First-principles data

1. InSbS3 (space group C2/m), sheet, 1 layer: HSE06+D3 (remark: doubtful: the result may have an error that comes from the set-up or the analysis) CBM effective mass 0.33 m0
2. Mo2V (space group Cmcm, no. 63), (0 1 0) surface, 13.0 Å thick film: GAM work function φ 4.39 eV
3. BiPd8Pt2 (space group C2/m, no. 12), (1 0 0) surface, 6.9 Å thick film: LDA (remark: doubtful: it includes the strain energy of another functional's geometry) surface energy per unit area 2.57 J/m2
4. AgScSe2 (space group P212121, no. 19), (0 0 1) surface, 13.1 Å thick film: r²SCAN calculated bandgap 1.12 eV
5. In2PdSn4Sr2 (space group I4/mmm, no. 139), neutral Pd(i) defect, cell size N_atoms = 36: HSEsol DOS within ~0.4 eV of EF 0.412 states/eV per atom
6. Ni3Rb2S4 (space group Fmmm, no. 69), (1 1 0) surface, 5.0 Å thick film: MACE-MPA-0 (machine-learned potential) surface energy per unit area 0.68 J/m2
7. FeNb2PtSn2 (space group I-42d, no. 122): PBEsol harmonic mean of the directional hole effective masses 1.114 m0, VRH shear modulus G 70.41 GPa, Young's modulus (Voigt–Reuss–Hill average) 186.1 GPa, second-order elastic constant C11 276.0 GPa, second-order elastic constant C12 128.1 GPa, second-order elastic constant C13 118.9 GPa
8. NiAs-type AlAs, Re(Al) defect, 1-in-36 replacement: rev-vdW-DF2 (remark: doubtful) substitutional energy 1.99 eV